First-principles data

(010) Ga$_6$P$_5$Sb surface (Cm), thickness t = 5.9 Å / PBEsol / electron work function 4.84 eV
(101) AgTaO$_3$ surface (P4/mbm), thickness t = 9.6 Å / PBEsol / E$_{vac}$ − E$_{VBM}$ 6.42 eV
ordered Cd$_{0.2}$Hg$_{0.8}$S$_{0.5}$Se$_{0.5}$ (Cm) / r2SCAN / formation enthalpy -0.34 eV atom⁻¹
HfScNbB$_6$ (P$\bar{6}$m2) / r2SCAN / bulk modulus B 253 GPa